formula	space group	system	method	remark	result
single Pt atom on defective monolayer h-BN (divacancy, free-standing)	-	-	HSE06+rVV10 on r2SCAN+rVV10 geometries	the same calculation in r2SCAN+rVV10 missed its lab check	binding energy at the most stable site, relative to the free atom (positive = bound) 8.25 eV; saddle-point energy for permeation relative to the free atom -7.95 eV; ΔE_min (ref. adatom on pristine sheet) -6.69 eV; energy difference between the penetration transition state and an adatom on the pristine sheet, positive if the transition state is higher -6.40 eV
inward H diffusion at Cu(100)	-	without tunnelling corrections, from the most favourable site in the first 2.15 Å below the surface to the most favourable one 2.15–4.3 Å deep, 1.7 H atoms/nm²	r2SCAN+rVV10 + harmonic transition-state theory on rescaled rev-vdW-DF2 geometries and vibrations	-	base-10 logarithm of the rate constant in s⁻¹ at 200 °C 9.5; base-10 logarithm of the rate constant in s⁻¹ at 300 °C 10.1; base-10 logarithm of the rate constant in s⁻¹ at 400 °C 10.5
amorphous HfO2 surface bearing 6.7 OH groups per nm²	-	reaction [C4H11O3P]* + Ru(tmm)(CO)3 → [C4H11O3P]Ru(tmm)(CO)2* + CO (Ru(tmm)(CO)3 = tricarbonyl(trimethylenemethane)ruthenium) at a full inhibitor layer of butylphosphonic acid (bound by BuPO3H2 + OH* → PC4H10O3* + H2O; 3.3 per nm²), cell footprint 1.19 nm², gas pressure set to 10 Pa	transition-state theory on HSE06-D3(BJ)//r2SCAN+rVV10	not checked against measurements; one patch of a glass that a learned potential made; with estimated vibrations	Arrhenius activation energy Ea with the adsorbed state as initial state, T = 250 °C 2.34 eV; log10 k_fwd (k_fwd in s⁻¹, adsorbed reactant) at 250 °C -9.4; log10 of the back-reaction rate constant in s⁻¹ at 250 °C 8.4; Arrhenius activation energy of the gaseous product's desorption step, 250 °C 0.10 eV; log10 k_des (k_des in s⁻¹) for the gaseous product at 250 °C 12.9; log10 of the reactive uptake coefficient at 250 °C -22.1
the aqueous cleavage of the Si-O bond of Si(OH)2-O in the ring Si(OH)2O(SiH2O) (a cluster model of strained SiO2) by F⁻	-	3 further explicit waters, etchant at 1 mol/L, associative path	PBE0-D3(BJ)/SMD//B3LYP-D4	this method missed its lab check	Gibbs free energy barrier at 25 °C (largest rise from the reactants or any preceding minimum) 25.9 kJ/mol; lg(k/s⁻¹) per bond from Eyring theory at 25 °C and c(etchant) = 1 mol/L 8.3
w-AlN	-	diffusion of interstitial Ge, path: the lowest for long-range travel within one plane, charge 0	DFT (r2SCAN)	a rival form or path lies close; not checked against measurements	lowest eigenvalue of the saddle-point elastic dipole tensor relative to the orientation-averaged ground state (positive for lattice expansion) -15.7 eV; intermediate principal value of the saddle-point elastic dipole tensor relative to the orientation-averaged ground state (positive = expansive) -1.3 eV; max. principal value of the migration dipole tensor, transition state minus orientational average of the ground state (> 0 for expansion) 15.3 eV
3C-SiC	F-43m	Co_C	DFT (r2SCAN)	this charge state isn't settled	nearest-neighbour distance dNN of Co (neighbour: C), charge 0 2.08 Å; off-centre displacement of the Co atom at charge 0 1.60 Å
PbTiO3 in its perovskite form	-	(001) film at -1% biaxial strain, space group Cm, pseudocubic axes a ≤ b, single domain at 0 K and fixed strain	DFT (PBEsol)	the same calculation in r2SCAN+rVV10 missed its lab check; functionals disagree over twofold along one direction; functionals give different space groups; the cell is polar, so this may be a frozen ferroelectric's response	directionally averaged static relative permittivity εr 222; out-of-plane static dielectric constant 173; a-axis static dielectric constant 247; total (electronic + ionic) dielectric constant along b 247; c-axis static dielectric constant 171
a-InGaZnO4 (low density, 5.24 g/cc)	-	Ga atom (bonded to 4 O at 1.85 to 1.91 Å), pristine, quenched model 5	DFT (r2SCAN)	such values missed their lab check; a learned potential made the glass	C_Q (e²qQ/h) of ⁷¹Ga 13.0 MHz; asymmetry parameter η of the electric field gradient tensor 0.33
gaseous MoO2Cl2(OH2)	-	name: aquadichlorodioxomolybdenum	binary-encounter-Bethe (BEB) theory on Hartree-Fock orbitals with an ωB97M-V threshold	not checked against measurements; Hartree-Fock's electronic state may differ from DFT's	total ionisation cross section σ_ion for 100 eV electrons 13.7 Å²; total ionisation cross section σ_ion for 200 eV electrons 11.4 Å²; total ionisation cross section σ_ion for 500 eV electrons 6.99 Å²; total ionisation cross section σ_ion for 1000 eV electrons 4.31 Å²
ZB GaAs	-	C_Ga	DD-RSH-CAM	this method missed its lab check on levels	ZPL for capture of a valence-band hole (initial charge state 0) 1.02 eV; dFC (hole capture, initial charge state 0) 0.19 eV; mean energy of the phonons coupled to hole capture by a centre of charge 0 26 meV; S (Huang–Rhys, lower bound) for h⁺ capture at q = 0 7.3; classical activation energy for non-radiative capture of a hole by the defect with charge 0 0.88 eV; luminescence peak if a centre of charge 0 captures a hole radiatively 0.82 eV
LaPdCd2	Cmcm	r²SCAN meta-GGA geometry, axes labelled b, c, a from longest to shortest	PBEsol + Boltzmann transport with a constant relaxation time	the same calculation in r2SCAN missed its lab check on Hall coefficients for a constant mean free path; a component's sign depends on the scattering that is assumed; so anisotropic that a polycrystal's value can lie far from the mean	ordinary Hall coefficient for B ∥ a and ωcτ ≪ 1 at 295 K (RH < 0 for electrons) -0.168 ×10⁻¹⁰ m³/C; low-field Hall coefficient R0 for H ∥ b at T = 295 K 1.51 ×10⁻¹⁰ m³/C; RH (ordinary, B → 0, B ∥ c, T = 295 K, negative if electron-like) 2.15 ×10⁻¹⁰ m³/C; direction-averaged initial slope dρ_H/dB of the ordinary Hall resistivity at 295 K (negative if electron-like) 1.17 ×10⁻¹⁰ m³/C
Ga-Zn-O in the amorphous phase (Ga:Zn at. ratio 1:2)	-	O atom (bonded to 1 Ga and 2 Zn at 1.83 to 2.01 Å), pristine, quenched model 2	HSE06 on r2SCAN geometries	such values missed their lab check; a learned potential made the glass	¹⁷O quadrupolar coupling constant C_Q 4.06 MHz
t-Hf0.5Zr0.5O2 (space group P42/nmc) co-doped with 6.25% La and 3.12% Ge on cation sites plus 1.56% compensating V_O per O site	-	fully relaxed, single Zr15Hf14La2GeO63 SQS	r2SCAN+rVV10	this method missed its lab check	E − E_Pca2_1 -16.7 meV per formula unit
porous organosilicate glass (SiCOH) with a CH3:Si ratio of 2:3 (Si27C18O45H54 model)	-	one Ne atom, most favorable site in one cell, center to nearest glass atom 2.98 Å before insertion, shortest contact after insertion 2.98 Å for Ne–H	PBE0-D3(BJ) on r2SCAN+rVV10 geometries	not checked against measurements; the glass is a bond-switching model	E(host + dissolved gas) − E(host) − E(free gas) -0.05 eV
second transition state in the aqueous cleavage of the Si-O bond of SiH(SiH3)2-OH (a cluster model of silicon) by F⁻	-	3 further explicit waters, etchant at 1 mol/L, associative path; at this point: Si-O breaks and 2 H transfers	ωB97M-V/SMD//B3LYP-D4	-	Si-O WBO (bond to leaving group) 0.14; charge of the central Si in Knizia's intrinsic atomic orbital scheme 0.72 e; IAO charge q(O) of the leaving atom -0.76 e
SiOCH model surface of methylated a-SiO2 (2.8 Si-CH3/nm², 1.4 OH/nm²)	-	reaction C-H* + RuO4 → C-(RuO4·H)* at a full inhibitor layer of (dimethylamino)dimethyl(octyl)silane (bound by SiMe2(nOct)(NMe2) + H* → SiC10H23* + C2H7N; 0.7 per nm²), cell footprint 1.45 nm², gas pressure set to 10 Pa	transition-state theory on optB88-vdW//r2SCAN+rVV10	not checked against measurements; an unconfirmed saddle; one patch of a glass that a learned potential made; the slab may have a lower form; with estimated vibrations	log10 k_fwd (k_fwd in s⁻¹, adsorbed reactant) at 250 °C 1.2